Computed values

Within r2SCAN+rVV10, ordered ZnS$_{0.4}$Se$_{0.2}$Te$_{0.4}$ (Cm, monoclinic) is found to have an electron effective mass m* of 0.14 mₑ.
ordered Mg$_{0.5}$Zn$_{0.5}$S$_{0.25}$Te$_{0.75}$ (Pmm2, orthorhombic) was studied in DFT-LDA, where its electron effective mass m* equals 0.14 mₑ.
Within TASK, lithium yttrium fluoride (LiYF$_4$) (P4/mmm, tetragonal) is found to have an electron effective mass m* of 2.61 mₑ.
Within r2SCAN+D3(BJ), CaGaTaO$_5$ (C2/c, monoclinic) is found to have an electron effective mass m* of 0.79 mₑ.
Sr5Te4Se (C2/m) was studied in r2SCAN meta-GGA (remark: doubtful), where its electron effective mass m* equals 0.37 mₑ.
rhombohedral SrCdO2 (No. 166) was studied in HSE06 hybrid DFT, where its electron effective mass m* equals 0.29 mₑ.
Within r2SCAN meta-GGA, Cd$_3$Al$_2$GaSb$_3$Te$_3$ (Cm, monoclinic) is found to have an electron effective mass m* of 0.08 mₑ.
Within HSE06+D3(BJ), In$_6$Te$_5$S (Cm, monoclinic) is found to have an electron effective mass m* of 0.11 mₑ.
Within r2SCAN meta-GGA, Na$_3$Sr$_3$Zn$_3$BiAs$_2$ (Imm2, orthorhombic) (remark: doubtful) is found to have an electron effective mass m* of 0.26 mₑ.
KCuH$_2$ (I$\bar{4}$2d, tetragonal) was studied in MS1, where its electron effective mass m* equals 0.30 mₑ.
Within MGGAC, ordered BCl$_{1.5}$I$_{1.5}$ (Pm, monoclinic) is found to have an electron effective mass m* of 2.78 mₑ.
Within r2SCAN meta-GGA, ordered Cs$_{0.5}$Rb$_{0.5}$LiZnO$_2$ (C222, orthorhombic) is found to have an electron effective mass m* of 0.34 mₑ.
ordered Cu$_2$Si$_{0.5}$Ge$_{0.5}$S$_2$Te (Cm, monoclinic) was studied in DFT-LDA (remark: doubtful: the gap is so narrow that the bands may be inverted), where its electron effective mass m* equals 0.30 mₑ.
Rb$_6$OTe$_2$ (P$\bar{3}$m1, trigonal) was studied in PBEsol+D4, where its electron effective mass m* equals 0.25 mₑ.
Mo$_2$OF$_8$ (C2/m, monoclinic) was studied in r2SCAN+rVV10 (remark: doubtful), where its electron effective mass m* equals 3.14 mₑ.
Cd2ZnSeSTe (C2) was studied in r2SCAN+D4, where its electron effective mass m* equals 0.12 mₑ.